Computed values

SSc2Te (R-3m) by r2SCAN+rVV10 -> ρ 4.92 g cm⁻³, energy of cohesion 5.24 eV per atom, electronic density of states at the Fermi level N(E_F) 0.389 per eV per atom
Co8LaSi5 (Cm), nonmagnetic calculation by r²SCAN -> ρ 7.36 g cm⁻³, energy of cohesion 5.02 eV per atom, electronic density of states at the Fermi level N(E_F) 0.825 per eV per atom
AlAsGa2Te3 (Cm) by r²SCAN -> ρ 5.09 g cm⁻³, E_hull (compound itself excluded from the hull) 43 meV/atom, energy of cohesion 3.14 eV per atom
AgCaO4V (Pnma) by r2SCAN+U -> ρ 4.50 g cm⁻³, E_hull (compound itself excluded from the hull) -9 meV/atom
GdCoSn2 (Cmcm) by r²SCAN -> ρ 8.95 g cm⁻³, E_hull (compound itself excluded from the hull) 77 meV/atom, energy of cohesion 4.20 eV per atom, electronic density of states at the Fermi level N(E_F) 0.35 per eV per atom
Ca7MgO16V8 (C2/m) by HSE -> ρ 4.44 g cm⁻³, E_hull (compound itself excluded from the hull) 24 meV/atom
Au3Cs3Na (C2/m) by r²SCAN -> ρ 6.30 g cm⁻³, E_hull (compound itself excluded from the hull) 12 meV/atom, energy of cohesion 2.23 eV per atom, electronic density of states at the Fermi level N(E_F) 0.36 per eV per atom
Bi2SbSe3 (P-3m1) by r2SCAN+D4 -> ρ 7.20 g cm⁻³, electronic density of states at the Fermi level N(E_F) 0.039 per eV per atom
Al8Mg3Na (P3m1) by r²SCAN -> ρ 2.29 g cm⁻³, E_hull (compound itself excluded from the hull) 17 meV/atom, energy of cohesion 2.90 eV per atom, electronic density of states at the Fermi level N(E_F) 0.43 per eV per atom
Na15Ba12WAs16 (P1) by r2SCAN+rVV10 -> ρ 4.48 g cm⁻³, E_hull (compound itself excluded from the hull) 53 meV/atom, energy of cohesion 3.22 eV per atom
BiGd3O3 (C2/m) by r²SCAN -> ρ 8.81 g cm⁻³, E_hull (compound itself excluded from the hull) 8 meV/atom, energy of cohesion 6.23 eV per atom
Co12P7Zr2 (P-6) by r²SCAN -> ρ 7.67 g cm⁻³, E_hull (compound itself excluded from the hull) -7 meV/atom, energy of cohesion 5.08 eV per atom, electronic density of states at the Fermi level N(E_F) 0.33 per eV per atom
O18Sr2Ta4Ti3 (P21/c) by r²SCAN -> ρ 6.68 g cm⁻³, E_hull (compound itself excluded from the hull) 43 meV/atom, energy of cohesion 6.99 eV per atom
SrGa2O4 (P21/c) by r²SCAN -> ρ 4.81 g cm⁻³, E_hull (compound itself excluded from the hull) -17 meV/atom, energy of cohesion 5.15 eV per atom
Au5Hg8 (I-43m) by r²SCAN -> ρ 16.08 g cm⁻³, E_hull (compound itself excluded from the hull) 120 meV/atom, energy of cohesion 1.50 eV per atom, electronic density of states at the Fermi level N(E_F) 0.24 per eV per atom
sulvanite-type copper tantalum selenide (P-43m) by r²SCAN -> ρ 6.29 g cm⁻³, E_hull (compound itself excluded from the hull) -91 meV/atom, energy of cohesion 4.31 eV per atom
FeKP (P4/nmm) by r2SCAN+rVV10 -> ρ 2.66 g cm⁻³, E_hull (compound itself excluded from the hull) -25 meV/atom, energy of cohesion 3.57 eV per atom, electronic density of states at the Fermi level N(E_F) 0.56 per eV per atom
LiGdZn2Ge2 (P-3m1) by r²SCAN -> ρ 6.84 g cm⁻³, E_hull (compound itself excluded from the hull) -20 meV/atom, energy of cohesion 3.26 eV per atom, electronic density of states at the Fermi level N(E_F) 0.13 per eV per atom
B4Nb4Ta (I4/m) by r²SCAN -> ρ 8.26 g cm⁻³, energy of cohesion 7.03 eV per atom, electronic density of states at the Fermi level N(E_F) 0.446 per eV per atom
In2(CN2)3 (R-3c) by r²SCAN -> ρ 3.75 g cm⁻³, E_hull (compound itself excluded from the hull) -2 meV/atom, energy of cohesion 5.17 eV per atom
Ta3SiC2 (P63/mmc) by r²SCAN -> ρ 12.88 g cm⁻³, E_hull (compound itself excluded from the hull) 76 meV/atom, energy of cohesion 7.84 eV per atom, electronic density of states at the Fermi level N(E_F) 0.48 per eV per atom
stannite CZGS by r2SCAN+rVV10 -> ρ 4.46 g cm⁻³, E_hull (compound itself excluded from the hull) -2 meV/atom, energy of cohesion 3.84 eV per atom; vs experimental value: density = 4.354 g/cm³ (stannite, 300 K, X-ray)
GaMg2Rh3 (Cmmm) by r²SCAN -> ρ 8.32 g cm⁻³, E_hull (compound itself excluded from the hull) 6 meV/atom, energy of cohesion 4.41 eV per atom, electronic density of states at the Fermi level N(E_F) 0.34 per eV per atom
Er5NiS4 (I4/m) by r²SCAN -> ρ 8.27 g cm⁻³, E_hull (compound itself excluded from the hull) 29 meV/atom, electronic density of states at the Fermi level N(E_F) 0.58 per eV per atom
Sc2Rh3Ga (R-3m) by r²SCAN -> ρ 7.99 g cm⁻³, E_hull (compound itself excluded from the hull) 164 meV/atom, energy of cohesion 5.42 eV per atom, electronic density of states at the Fermi level N(E_F) 0.47 per eV per atom
CdMg5S6 (C2/m) by r2SCAN+rVV10 -> ρ 3.28 g cm⁻³, E_hull (compound itself excluded from the hull) 19 meV/atom, energy of cohesion 3.93 eV per atom
In3Rh2Sc3 (P-62m) by r²SCAN -> ρ 7.20 g cm⁻³, E_hull (compound itself excluded from the hull) 22 meV/atom, energy of cohesion 4.53 eV per atom, electronic density of states at the Fermi level N(E_F) 0.56 per eV per atom
AgAl2Y (Cmcm) by r²SCAN -> ρ 5.28 g cm⁻³, E_hull (compound itself excluded from the hull) 48 meV/atom, energy of cohesion 3.97 eV per atom, electronic density of states at the Fermi level N(E_F) 0.39 per eV per atom
Ba3Pt4Sb4 (Immm) by r2SCAN+rVV10 -> ρ 9.40 g cm⁻³, E_hull (compound itself excluded from the hull) 39 meV/atom, energy of cohesion 4.80 eV per atom, electronic density of states at the Fermi level N(E_F) 0.32 per eV per atom
Co3Fe2Ge (Immm) by r²SCAN -> ρ 8.62 g cm⁻³, E_hull (compound itself excluded from the hull) 4 meV/atom, energy of cohesion 4.77 eV per atom, electronic density of states at the Fermi level N(E_F) 0.19 per eV per atom
spinel Er2MgSe4 by r2SCAN+rVV10 -> ρ 5.91 g cm⁻³, E_hull (compound itself excluded from the hull) 2 meV/atom
MgN3Zr2 (C2/m) by r²SCAN -> ρ 5.93 g cm⁻³, E_hull (compound itself excluded from the hull) 31 meV/atom, energy of cohesion 6.29 eV per atom, electronic density of states at the Fermi level N(E_F) 0.23 per eV per atom